According to PBEsol, NiB (space group Cmcm) (-1.5% uniaxial strain along [001]) has a lowest zone-center optical phonon frequency (negative if imaginary) of 213.1 cm-1.

At the PW91 level, Au2CuIn (space group P3m1) (remark: doubtful: it includes the strain energy of another functional's geometry) shows a formation energy from the elements of 0.08 eV per atom.

According to PBEsol, As3Se2S (space group P-3m1) (at 20 GPa) has a density of states within about 0.2 eV of the Fermi energy of 0.413 states/eV per atom.

At the HSE06@PBE level, cesium hexafluoroarsenate (space group R-3) (on the lattice of CsSbF6) shows a theoretical band gap of 8.10 eV.

At the MACE-MPA-0 (machine-learned potential) level, InPbTe2 (space group P4/mmm) (remark: without LO-TO splitting) shows a highest phonon wavenumber at q = 0 (without LO–TO splitting) of 84 cm-1.

At the PBE level, farringtonite Mg3P2O8 (space group P21/c) (+3% shear strain between [100] and [010]) shows an E_strain of 1.378 meV atom⁻¹ and a σ_shear of 1.164 GPa.

According to SevenNet-l3i5 (machine-learned potential), TiMo (space group Pm-3m) has a formation energy from the elements of -0.28 eV per atom.

According to PBEsol, B2 cesium bromide has an orientationally averaged electronic relative permittivity εr,∞ of 3.196, an isotropically averaged refractive index n(λ → ∞) of 1.788 and a refractive index difference ne − no of 0.000. Measurements on CsBr (Pm-3m) find an electronic permittivity of 2.78 and a refractive index of 1.66.

According to PBE, Ge3Si (space group R3m) (+1.2% biaxial strain in the (11-20) plane) (remark: without LO-TO splitting) has a highest phonon wavenumber at q = 0 (without LO–TO splitting) of 374 cm-1.

At the PBE level, InGaAl2Sb4 (space group Pmm2) (at 2 GPa) shows a harmonic mean of the directional hole effective masses of 0.091 m_e.

At the PBEsol level, W3Mo2Si10 (space group Fmmm) (+3% uniaxial strain along [100]) shows an a-axis lattice constant of 4.661 Å, a unit cell dimension b of 7.787 Å, a unit-cell edge length c of 22.55 Å, a crystallographic density Dx of 8.311 g cm⁻³, an average nearest-neighbor distance of 2.578 Å and a shortest center-to-vertex distance in the Mo coordination polyhedron of 2.587 Å.

According to revPBE, HfZrMo2N4 (space group Pmm2) (Pmm2 order with 46% unlike pairs) has a density of states within about 0.4 eV of the Fermi energy of 0.529 states/eV per atom.

At the PBEsol level, Hf2VN3 (space group P-3m1) shows a formation energy from the elements of -1.67 eV per atom.

According to PBE, tetragonal LLTO (LaLiTi2O6) has an elastic tensor component C33 of 303.4 GPa and an elastic tensor component C44 of 69.11 GPa.

According to MACE-MPA-0 (machine-learned potential), Zr3TaC4 (space group Pm-3m) has a bulk elastic modulus of 307 GPa.

According to MACE-MPA-0 (machine-learned potential), HfWO5 (space group Pmn21) (remark: without LO-TO splitting) has a highest phonon wavenumber at q = 0 (without LO–TO splitting) of 859 cm-1.